LiZnFeMo3O8 [No. 160] was studied in r²SCAN, where its magnetic moment equals 0.00 μB/atom.
half-Heusler HfIrSb [No. 216] was studied in r2SCAN+rVV10, where its magnetic moment equals 0.00 μB/atom.
Within r2SCAN+rVV10, ZrMo3Te6I2 [No. 194] is found to have a magnetic moment of 0.00 μB/atom.
ReN2H [No. 186] was studied in r2SCAN+rVV10, where its magnetic moment equals 0.00 μB/atom.
Within r²SCAN, ZrOSe [No. 129] is found to have a magnetic moment of 0.00 μB/atom.
Ga2GeTe [No. 115] was studied in r2SCAN+rVV10, where its magnetic moment equals 0.00 μB/atom.
CuMg22InMo8N32 [No. 8] was studied in r2SCANh, where its magnetic moment equals 0.00 μB/atom.
Within r2SCAN+rVV10, CsLiLa2Th5Sb8 [No. 156] is found to have a magnetic moment of 0.00 μB/atom.
CeZrAs2 [No. 166] was studied in r²SCAN (remark: the magnetic order is undecided), where its magnetic moment equals 0.25 μB/atom.
Within r2SCAN+rVV10, NiMnF8 [No. 82] is found to have a magnetic moment of 0.00 μB/atom.
Within r²SCAN, Mn2Fe2Rh5Hg3 [No. 119] (remark: the magnetic order is undecided) is found to have a magnetic moment of 0.00 μB/atom.
Mg2CdSe3 [Cc] was studied in HSEsol, where its magnetic moment equals 0.00 μB/atom.
Within r2SCAN+U, molybdenum dioxide [No. 141] is found to have a magnetic moment of 0.67 μB/atom.
SrY3Sc4S8 [No. 10] was studied in r²SCAN, where its magnetic moment equals 0.00 μB/atom.
Ti(PO3NH3)(PO4) [No. 143] was studied in r2SCAN+D4, where its magnetic moment equals 0.00 μB/atom.
MgBeS2 [I-42d] was studied in r2SCAN+rVV10, where its magnetic moment equals 0.00 μB/atom.
Within HSEsol, LiNbO3-type magnesium metagermanate is found to have a magnetic moment of 0.00 μB/atom.
Tl3InZr2O10 [No. 26] was studied in r²SCAN, where its magnetic moment equals 0.00 μB/atom.
Within r2SCANh, AlNbN2 [No. 194] is found to have a magnetic moment of 0.00 μB/atom.
cesium hexafluorotantalate [No. 166] was studied in r²SCAN, where its magnetic moment equals 0.00 μB/atom.
Within r²SCAN, Y5BiSb4 [I4/m] is found to have a magnetic moment of 0.00 μB/atom.
Within r²SCAN, LaPt3Be2 [No. 191] is found to have a magnetic moment of 0.00 μB/atom.
Pt2Ti13N12 [No. 139] was studied in r²SCAN, where its magnetic moment equals 0.00 μB/atom.
Within r²SCAN, Ca3Ag2Al7 [No. 166] is found to have a magnetic moment of 0.00 μB/atom.